Computed values

1. cubic Hf₃InB in Pm3̄m, (110) face, outermost layer half a layer of Hf, subsurface HfInB: DFT-r2SCAN tensile surface stress averaged over directions 1.6 N/m
2. NaCaMn2(HPO4)2(PO4) in C2/c, (010) surface, ending in half a plane of H4O4 over Na, from the bulk band edges: DFT-HSE06 ionization energy 6.57 eV
3. zinc blende GaSb in F4̄3m, interstitial antimony (Sbᵢ): r2SCAN+rVV10 with HSE06 band edges unpaired electrons (charge +1) 0.00, unpaired electrons (charge 0) 1, unpaired electrons (charge -1) 0.00
4. zinc-blende ZnSe in F-43m, Li on Zn's site next to Li on Zn's site: DFT-HSE06 net spin moment (charge 0) 0 μB, net spin moment (charge -2) 0 μB